## Ir1 Li1 Lu2 O6 (#14)
DFT-r2SCAN results
mean Bader basin volume (Li): 2.8 Å³
mean Bader basin volume (Lu): 11.5 Å³
mean Bader basin volume (Ir): 10.9 Å³
mean Bader basin volume (O): 12.1 Å³

## N2 Ra1 Th1 (#194)
DFT-r2SCAN results
mean Bader basin volume (Ra): 27.8 Å³
mean Bader basin volume (Th): 19.7 Å³
mean Bader basin volume (N): 17.2 Å³

## Ga2 Ir2 Sr1 (#70)
DFT-r2SCAN results
mean Bader basin volume (Sr): 18.8 Å³
mean Bader basin volume (Ir): 25.6 Å³
mean Bader basin volume (Ga): 16.0 Å³

## Al1 Ga5 Rh6 (#71)
DFT-r2SCAN results
mean Bader basin volume (Rh): 17.1 Å³
mean Bader basin volume (Ga): 10.8 Å³
mean Bader basin volume (Al): 5.2 Å³

## BaCd2Ge2 (I4/mmm)
DFT-r2SCAN results
mean Bader basin volume (Ba): 27.4 Å³
mean Bader basin volume (Cd): 22.9 Å³
mean Bader basin volume (Ge): 26.2 Å³

## Al1 Nb2 Pd1 (#123)
DFT-r2SCAN results
mean Bader basin volume (Nb): 15.9 Å³
mean Bader basin volume (Pd): 21.8 Å³
mean Bader basin volume (Al): 11.6 Å³

## Cu1 F6 Ni1 Rh1 (#102)
r²SCAN+U results
mean Bader basin volume (Cu): 10.1 Å³
mean Bader basin volume (Ni): 9.1 Å³
mean Bader basin volume (Rh): 13.1 Å³
mean Bader basin volume (F): 12.3 Å³

## RbSnSeS2 (P-1)
r²SCAN+rVV10 results
mean Bader basin volume (Rb): 28.6 Å³
mean Bader basin volume (Sn): 17.0 Å³
mean Bader basin volume (Se): 33.0 Å³
mean Bader basin volume (S): 32.9 Å³